Calculated properties

Formula  Symmetry  Theory  Absorption cross section per particle volume (C<sub>abs</sub>/V) for a small sphere immersed in water, 400 to 700 nm [μm²/μm³]  Absorption cross section per particle volume (C<sub>abs</sub>/V) for a small sphere immersed in water, 700 to 1350 nm [μm²/μm³]
Sc<sub>2</sub>BiO<sub>2</sub>  I4/mmm  r²SCAN  19  11
ZrHfGe<sub>2</sub>Sb<sub>2</sub>  P4mm  r²SCAN  9.6  5.4
Sr3Zn2In2Ge4  P-3m1  r²SCAN  11  1.7
ZnRhCa<sub>4</sub>  C2/c  r²SCAN  39  6.0
Ga<sub>2</sub>Cu<sub>3</sub>La  P6<sub>3</sub>/mmc  r²SCAN  21  5.9
IrRu<sub>4</sub>Zr<sub>5</sub>  P4/mmm  r²SCAN  11  5.2
Zn<sub>7</sub>Pd<sub>4</sub>Ba<sub>3</sub>  C2/m  r²SCAN  28  5.6
La<sub>3</sub>SrSe<sub>4</sub>  Cmmm  r²SCAN+rVV10  21  29
Sn<sub>5</sub>Ni<sub>2</sub>Sc<sub>4</sub>  P2/m  r²SCAN  14  4.2
Ag<sub>2</sub>RhBa<sub>4</sub>  C2/m  r²SCAN  25  7.5
SrCu2BSe4  I-42m  r²SCAN  4.1  12
Sn<sub>4</sub>PdAs<sub>2</sub>  C2/m  r²SCAN+rVV10  13  5.8